Simulation summary

gaseous CMe2⁺, doublet, cation of: dimethylcarbon; ωB97X-D3(BJ); C-C distance (center to ligand) 1.413 Å; C-C-C angle (at the central atom) 143 degrees
gaseous CF2=CH, name: 2,2-difluorovinyl radical; ωB97X-D3(BJ); distance between the C atoms 1.301 Å; bond length between C and H 1.073 Å; bond length between C and F 1.328 Å
reactant complex of the gas-phase reaction HfCpCl3 + Si(OCH3)(OSiH3)3 → Hf(OSi(OSiH3)3)Cl3 + cyclo[CH(CH3)CHCHCHCH], singlet; second reactant: a molecular model of a methoxy group; surface modeled: silica; ωB97X-D3(BJ); C–C distance (bond formed in the reaction) 3.36 Å; MBO(C–C) for the bond made in the reaction 0.00
gas-phase association complex of Al(CH3)3 and Si(OCH3)(OSiH3)3 preceding formation of Al(OSi(OSiH3)3)(CH3)2 with loss of C2H6, singlet; second reactant: a molecular model of a methoxy group; surface modeled: silica; ωB97X-D3(BJ); C–C distance (bond formed in the reaction) 3.33 Å; MBO(C–C) for the bond made in the reaction 0.00
gaseous CMe⁺, singlet, cation of: methylcarbon; ωB97X-D3(BJ); distance between the C atoms 1.359 Å
gaseous CMe2⁻, doublet, anion of: dimethylcarbon; ωB97X-D3(BJ); C-C distance (center to ligand) 1.508 Å; C-C-C angle (at the central atom) 107 degrees
gaseous CF2=CH⁺, triplet, cation of: 2,2-difluorovinyl radical; ωB97X-D3(BJ) (remark: a ground state's spin is unsure); distance between the C atoms 1.401 Å; bond length between C and H 1.087 Å; bond length between C and F 1.261 Å